PET-MAD-S 1.6 (machine-learned potential) gives HgK2F6 (Fm-3m) (remark: without LO-TO splitting) a maximum zone-center phonon frequency (no LO-TO splitting) of 476 cm⁻¹.
r2SCAN gives Zr2Ca2N5 (P4/mmm) a V/N of 15.4 Å³ per atom.